| Crystal | Space group | Theory | Largest spin moment within a sphere [μB] |
|---|---|---|---|
| monoclinic Ag2CrZr2S6 | P2/c, No. 13 | DFT-r2SCAN | 2.74 |